Simulation summary

[r2SCAN+U] copper vanadium oxide CuVO4 (space group C2/c, monoclinic), element: O, face: (0 1 1): E_f(V_O) at the surface = -1.71 eV